Simulation summary

With DFT-LDA, we obtain for Zr4TiNb3Ge4 in I-42m a formation energy per atom of -0.78 eV atom⁻¹.
Calculations on tetragonal Zn3BeTe4 in P-4m2, #115 (biaxially strained by +1.2% in the (100) plane) with r²SCAN yield an elastic strain energy of 2.559 meV per atom and a mean in-plane stress σ∥ (positive = tensile) of 1.249 GPa.
With HSE, we obtain for rhombohedral AlGaZn3O6 in R3m, #160 a mean atomic volume of 10.9 Å³ per atom.
When unstrained V2O3 (R-3c) is measured, the ordered moment is 1.2 μB (for V). With PBEsol+SOC, we obtain for corundum V2O3 in R-3c, #167 (biaxially strained by -1% in the (10-10) plane) a D(E) averaged from about 0.2 eV below to about 0.2 eV above EF of 0.328 states/eV per atom, a largest local spin magnetic moment μ_spin of 1.004 Bohr magnetons and a maximum absolute site-resolved orbital moment m_orb of 0.011 Bohr magnetons.
Calculations on RuTiAl in I4mm (+6.75% shear strain between [110] and [001]) with LDA (VWN) yield a net magnetic moment μ of 0.00 μB/atom.
Calculations on monoclinic Al7InN5P3 in Pm, #6 with r²SCAN yield a unit cell dimension a of 5.968 Å, a length of lattice vector b of 3.442 Å, a lattice parameter c of 11.15 Å, a ρ_calc of 3.384 g/cm³, an average distance from each atom to its closest neighbor of 2.011 Å and a β angle of the conventional unit cell of 90.44 degrees.
With r2SCAN+D3(BJ)-ATM, we obtain for monoclinic Rb2TeBr3Cl3 in Cm, #8 a ⟨ε∞⟩ of 3.441 and an isotropically averaged refractive index n(λ → ∞) of 1.855.
Calculations on orthorhombic PbTa5 in Cmmm, #65 with r2SCAN+SOC yield a D(E) averaged from about 0.2 eV below to about 0.2 eV above EF of 0.664 states/eV per atom.
With HSE, we obtain for orthorhombic Co2Cr in Fmmm, #69 a calculated band gap of 0.00 eV.
With r²SCAN, we obtain for trigonal AlIn5N3P3 in P3m1, #156 a D(E) averaged from about 0.4 eV below to about 0.4 eV above EF of 0.053 states/eV per atom.
Calculations on V4CoZn in P4/mmm with RPA@r2SCAN yield a formation energy per atom of -0.01 eV atom⁻¹.
Calculations on hexagonal Zn3Ni2Zr in P6/mmm, #191 with PET-OMat-S (machine-learned potential) yield an elastic stiffness constant C44 of 63.38 GPa, a VRH Poisson's ratio of 0.290, a polycrystalline P-wave velocity of 5.306 km/s, a vt (polycrystal) of 2.886 km/s and a Debye temperature from elastic wave velocities of 394.2 K.